- suspended 8-cation-layer-thick TiO2 membrane cut parallel to the (100) plane of anatase (I41/amd), 2×1 cell, with 4 × (O replaced by 2 F) on each face per 72 Å² cell: r²SCAN on r²SCAN+rVV10 geometries (remark: not checked against measurements; these methods wrongly put other TiO2 phases below rutile) energy relative to the bulk rutile (P42/mnm) phase and free HF and H2O at 0 K -216.7 meV per cation, bulk energy of the corresponding polymorph with respect to rutile (P42/mnm) -42.5 meV per cation